First-principles data

At the HSE06 hybrid DFT level, orthorhombic UWO5 (No. 54) shows a calculated E_g of 0.34 eV.
At the HSE06 hybrid DFT level, rhombohedral Zn3BeS4 (No. 160) shows a calculated E_g of 3.88 eV.
At the r2SCAN meta-GGA level, Nd2Si2O7 (C2/m) (remark: 4f levels left out) shows a calculated E_g of 5.11 eV.
According to HSE06 hybrid DFT, Bi3ScSe6 (P21/m) has a calculated E_g of 1.18 eV.
According to PBE0, MgZrO3 (R3c) has a calculated E_g of 7.27 eV.
At the HSE06 hybrid DFT level, orthorhombic SrW2O6 (No. 62) shows a calculated E_g of 0.00 eV.
At the HSE06 hybrid DFT level, BaYCuS3 (Cmcm) shows a calculated E_g of 2.15 eV.
At the HSE06 hybrid DFT level, S4N2 (P42nm) shows a calculated E_g of 2.12 eV.
According to HSE06 hybrid DFT, rhombohedral ZnCr3(SO4)6 (No. 146) has a calculated E_g of 1.50 eV.
At the HSE06 hybrid DFT level, monoclinic BeSnAsP (No. 9) shows a calculated E_g of 1.39 eV.
At the r2SCAN meta-GGA level, tetragonal KAuSe2 (No. 127) shows a calculated E_g of 1.03 eV.
At the HSE06 hybrid DFT level, monoclinic CaY2Te4 (No. 10) shows a calculated E_g of 1.29 eV.
According to r2SCAN+rVV10, triclinic In5GeSb3Te (No. 1) has a calculated E_g of 0.14 eV.
According to HSE06 hybrid DFT, rhombohedral SrTi(BO3)2 (No. 148) has a calculated E_g of 4.88 eV.
At the HSE06 hybrid DFT level, orthorhombic CdSiN2 (No. 33) shows a calculated E_g of 2.87 eV.
At the HSE06 hybrid DFT level, orthorhombic AgCu2SbS4 (No. 31) shows a calculated E_g of 0.73 eV.
At the DD-RSH-CAM with spin-orbit coupling level, ZnSc2O4 (Fd-3m) shows a calculated E_g of 6.39 eV.
According to r2SCAN meta-GGA, Sc4TiNi5 (P4/mmm) has a calculated E_g of 0.00 eV.
According to r2SCAN meta-GGA, Y2CuSe (Cmcm) has a calculated E_g of 0.00 eV.
According to r2SCAN meta-GGA, tetragonal Ca2Pd3Bi4 (No. 139) has a calculated E_g of 0.00 eV.
At the DD-RSH-CAM level, orthorhombic LiCN (No. 62) shows a calculated E_g of 11.04 eV.
According to r2SCAN+rVV10, tetragonal Mg2PtO4 (No. 95) has a calculated E_g of 2.35 eV.
At the HSE06 hybrid DFT level, monoclinic AgGaOS (No. 14) shows a calculated E_g of 1.81 eV.
At the HSE06 hybrid DFT level, cubic Ca6RuO8 (No. 225) shows a calculated E_g of 2.07 eV.
At the HSE06 hybrid DFT level, orthorhombic Ca5Ga6O14 (No. 36) shows a calculated E_g of 4.90 eV.
In the lab, K2Cd3Te4 (phase not stated) shows a band gap of 2.26 eV. According to HSE06 hybrid DFT, orthorhombic K2Cd3Te4 (No. 62) has a calculated E_g of 2.36 eV.
At the r2SCAN+rVV10 level, CsBaBr3 (R3c) shows a calculated E_g of 5.00 eV.
According to HSE06 hybrid DFT, C-type AlP3O9 has a calculated E_g of 7.99 eV.
At the r2SCAN meta-GGA level, tetragonal Y2Sc2Ge2O (No. 139) shows a calculated E_g of 0.00 eV.
At the DD-RSH-CAM with spin-orbit coupling level, spinel Ge3N4 shows a calculated E_g of 3.81 eV.
At the r2SCAN meta-GGA level, orthorhombic La11Ru4Cd9 (No. 65) shows a calculated E_g of 0.00 eV.
According to r2SCAN+rVV10, K2ZnSnTe4 (I-42m) has a calculated E_g of 0.86 eV.